Simulation summary

substitutional Ru on the Cu sublattice at the (211) twin boundary in θ-CuAl$_2$, solute coverage of one atom per 0.74 nm² by RPBE (remark: not checked against measurements) -> minimum segregation energy over all sites, relative to a substitutional site in bulk CuAl$_2$ (negative if bound) -0.33 eV